Simulation summary

Within r²SCAN+rVV10, a silver-on-iron substitution (Ag_Fe) in tetrataenite (FeNi) (1 in 16) (remark: doubtful: it includes the strain energy of another functional's geometry) is found to have a substitution energy of 1.44 eV.

Within LDA (VWN), LaPd3RhHg (space group R3m) is found to have a density of states within about 0.4 eV of the Fermi level of 0.799 states/eV per atom.

RuV3(001) (space group Cmcm, orthorhombic) (8.4 Å film) was studied in HSE03, where its work function equals 4.69 eV.

A phosphorus-on-selenium substitution (P_Se) (site 2 of 3) in PdTa2Se6 (space group C2/m, monoclinic) (1 in 18) was studied in r²SCAN+rVV10, where its density of states within about 0.4 eV of the Fermi level equals 0.219 states/eV per atom.